compound	case	functional	remark	standard Gibbs energy change at 25 °C [kJ mol⁻¹]
aqueous conversion of [SnCl(H2O)5]³⁺ (octahedral, singlet) to [SnCl(H2O)6]³⁺ (pentagonal bipyramidal, singlet)	any H2O consumed or released counted as liquid water	PBE0-D3(BJ)/SMD//B3LYP-D4 with no outer waters	not checked against measurements	16.9
the aqueous conversion of [La(C2O4)(H2O)7]⁺ (capped square antiprismatic, singlet, ligand bound by 2 carboxyl O) to [La(C2O4)(H2O)6]⁺ (dodecahedral, singlet, ligand bound by 2 carboxyl O)	balanced by liquid water; ligand, in any protonation state: oxalate	LC-ωPBE-D3(BJ)/SMD//B3LYP-D4 with no outer waters	not checked against measurements	-5.8
aqueous conversion of [Mn(NO3)(OH)(H2O)4] (octahedral, sextet, ligand bound by 1 O) to [Mn(NO3)(OH)(H2O)3] (octahedral, sextet, ligand bound by 2 O)	balanced by liquid water; ligand, in any protonation state: nitrate	ωB97M-V/SMD//B3LYP-D4 with 12 explicit outer waters and a learned potential's vibrations	not checked against measurements; unsure by about 10 kJ/mol	18.0
the aqueous conversion of [Ti(C6H5O3)(OH)3(H2O)] (octahedral, singlet, ligand bound by 1 carbonyl O and 1 phenolic O) to [Ti(C6H5O3)(OH)3] (trigonal bipyramidal, singlet, ligand bound by 1 carbonyl O and 1 phenolic O)	balanced by liquid water; ligand, in any protonation state: maltolate	ωB97M-V/SMD//B3LYP-D4 with 12 explicit outer waters and a learned potential's vibrations	not checked against measurements; unsure by about 10 kJ/mol	9.0
aqueous conversion of [Ti(C2H5NO2)(OH)3(H2O)2]⁺ (distorted octahedral, singlet, ligand bound by 1 carboxyl O, protonated at amine N) to [Ti(C2H4NO2)(OH)2(H2O)2]⁺ (octahedral, singlet, ligand bound by 1 amine N and 1 carboxyl O)	balanced by liquid water; ligand, in any protonation state: glycinate	PBE0-D3(BJ)/SMD//B3LYP-D4 with no outer waters	not checked against measurements	4.6
aqueous conversion of [TiF(OH)3(H2O)2] (distorted octahedral, singlet) to [TiF(OH)3] (tetrahedral, singlet)	any H2O consumed or released counted as liquid water	LC-ωPBE-D3(BJ)/SMD//B3LYP-D4 with no outer waters	not checked against measurements	-15.6
aqueous conversion of [Pb(NH3)4(H2O)]²⁺ (roughly square pyramidal, singlet) to [Pb(NH3)4]²⁺ (seesaw, singlet)	any H2O consumed or released counted as liquid water	LC-ωPBE-D3(BJ)/SMD//B3LYP-D4 with no outer waters	not checked against measurements	-8.6
aqueous conversion of [Zn(C2H4O7P2)(H2O)3]²⁻ (distorted trigonal bipyramidal, singlet, ligand bound by 2 phosphoryl O, protonated at alcohol O) to [Zn(C2H5O7P2)(OH)(H2O)]²⁻ (tetrahedral, singlet, ligand bound by 2 phosphoryl O, protonated at alcohol O and phosphoryl O)	balanced by liquid water; ligand, in any protonation state: 1-hydroxyethane-1,1-diphosphonate	ωB97M-V/SMD//B3LYP-D4 with no outer waters	not checked against measurements	-15.5
aqueous conversion of [Si(C4H4O5)(OH)2(H2O)] (trigonal bipyramidal, singlet, ligand bound by 1 alcohol O and 1 carboxyl O, protonated at carboxyl O) to [Si(C4H4O5)(OH)2] (tetrahedral, singlet, ligand bound by 1 alcohol O and 1 carboxyl O, protonated at carboxyl O)	balanced by liquid water; ligand, in any protonation state: L-malate	PBE0-D3(BJ)/SMD//B3LYP-D4 with no outer waters	not checked against measurements	-6.4
the aqueous conversion of [CrO2(O2)(OH)]⁻ (roughly trigonal bipyramidal, singlet, ligand bound by 2 O) to [CrO3(HO2)]⁻ (tetrahedral, singlet, ligand bound by 1 O, protonated at O)	balanced by liquid water; ligand, in any protonation state: peroxide	PBE0-D3(BJ)/SMD//B3LYP-D4 with no outer waters	not checked against measurements	7.6
aqueous conversion of [RuO2(OH)(H2O)2]⁺ (trigonal bipyramidal, singlet) to [RuO(OH)3(H2O)2]⁺ (octahedral, singlet)	any H2O consumed or released counted as liquid water	ωB97M-V/SMD//B3LYP-D4 with no outer waters	not checked against measurements; a closed shell was kept, though an open one is lower	19.2
aqueous conversion of [Zn(C2H3O2)(H2O)5]⁺ (octahedral, singlet, ligand bound by 1 carboxyl O) to [Zn(C2H3O2)(H2O)4]⁺ (octahedral, singlet, ligand bound by 2 carboxyl O)	balanced by liquid water; ligand, in any protonation state: acetate	ωB97M-V/SMD//B3LYP-D4 with no outer waters	not checked against measurements	1.4
aqueous conversion of [Ni(C4H13N3)(H2O)3]²⁺ (octahedral, triplet, ligand bound by 3 amine N) to [Ni(C4H13N3)(H2O)]²⁺ (square planar, singlet, ligand bound by 3 amine N)	balanced by liquid water; ligand, in any protonation state: diethylenetriamine	LC-ωPBE-D3(BJ)/SMD//B3LYP-D4 with no outer waters	not checked against measurements	21.8
aqueous conversion of [MoO2(C2O4)2]²⁻ (distorted octahedral, singlet, ligand bound by 4 carboxyl O) to [MoO2(C2HO4)(C2O4)(OH)]²⁻ (octahedral, singlet, ligand bound by 3 carboxyl O, protonated at carboxyl O)	balanced by liquid water; ligand, in any protonation state: oxalate	ωB97M-V/SMD//B3LYP-D4 with no outer waters	not checked against measurements	24.9
aqueous conversion of [NbO(C2H3O2)(OH)2(H2O)] (distorted octahedral, singlet, ligand bound by 2 carboxyl O) to [NbO(C2H3O2)(OH)2(H2O)2] (octahedral, singlet, ligand bound by 1 carboxyl O)	balanced by liquid water; ligand, in any protonation state: acetate	PBE0-D3(BJ)/SMD//B3LYP-D4 with no outer waters	not checked against measurements	3.4
conversion of singlet octahedral [AlF<sub>4</sub>(H<sub>2</sub>O)<sub>2</sub>]⁻ to singlet trigonal bipyramidal [AlF<sub>4</sub>(H<sub>2</sub>O)]⁻ in aqueous solution	any H2O consumed or released counted as liquid water	ωB97M-V/SMD//B3LYP-D4 with no outer waters	not checked against measurements	-11.0
aqueous conversion of [TiCl(OH)3(H2O)2] (distorted octahedral, singlet) to [TiCl(OH)3] (tetrahedral, singlet)	any H2O consumed or released counted as liquid water	ωB97M-V/SMD//B3LYP-D4 with no outer waters	not checked against measurements	0.6
aqueous conversion of [In(C2H7O7P2)(H2O)4]²⁺ (octahedral, singlet, ligand bound by 2 phosphoryl O, protonated at alcohol O and phosphoryl O ×3) to [In(C2H7O7P2)(H2O)6]²⁺ (pentagonal bipyramidal, singlet, ligand bound by 1 phosphoryl O, protonated at alcohol O and phosphoryl O ×3)	balanced by liquid water; ligand, in any protonation state: 1-hydroxyethane-1,1-diphosphonate	PBE0-D3(BJ)/SMD//B3LYP-D4 with no outer waters	not checked against measurements	35.8
aqueous conversion of [MnF2(H2O)4] (octahedral, sextet) to [MnF2(H2O)3] (trigonal bipyramidal, sextet)	any H2O consumed or released counted as liquid water	ωB97M-V/SMD//B3LYP-D4 with no outer waters	not checked against measurements	-1.0
aqueous conversion of [Mg(C6H4O2)(H2O)4] (octahedral, singlet, ligand bound by 2 phenolic O) to [Mg(C6H5O2)(OH)(H2O)3] (octahedral, singlet, ligand bound by 1 phenolic O and 1 phenolic OH, protonated at coordinated phenolic O)	balanced by liquid water; ligand, in any protonation state: catecholate	PBE0-D3(BJ)/SMD//B3LYP-D4 with no outer waters	not checked against measurements	26.0
aqueous conversion of [Cu(C2H3N3)(OH)] (linear, singlet, ligand bound by 1 ring N, protonated at ring N) to [Cu(C2H2N3)(H2O)] (linear, singlet, ligand bound by 1 ring N)	balanced by liquid water; ligand, in any protonation state: 1,2,4-triazole	LC-ωPBE-D3(BJ)/SMD//B3LYP-D4 with no outer waters	not checked against measurements	5.5
aqueous conversion of [Mg(NO3)(H2O)5]⁺ (octahedral, singlet, ligand bound by 1 O) to [Mg(NO3)(H2O)4]⁺ (octahedral, singlet, ligand bound by 2 O)	balanced by liquid water; ligand, in any protonation state: nitrate	r2SCAN-D4/SMD//B3LYP-D4 with no outer waters	not checked against measurements	5.3
aqueous conversion of [InF3(H2O)4] (pentagonal bipyramidal, singlet) to [InF3(H2O)3] (octahedral, singlet)	any H2O consumed or released counted as liquid water	r2SCAN-D4/SMD//B3LYP-D4 with no outer waters	not checked against measurements	-15.8
aqueous conversion of [Fe(C2H6O7P2)(OH)(H2O)3] (octahedral, sextet, ligand bound by 2 phosphoryl O, protonated at alcohol O and phosphoryl O ×2) to [Fe(C2H6O7P2)(OH)(H2O)2] (octahedral, sextet, ligand bound by 1 alcohol OH and 2 phosphoryl O, protonated at coordinated alcohol O and phosphoryl O ×2)	balanced by liquid water; ligand, in any protonation state: 1-hydroxyethane-1,1-diphosphonate	ωB97M-V/SMD//B3LYP-D4 with no outer waters	not checked against measurements	3.0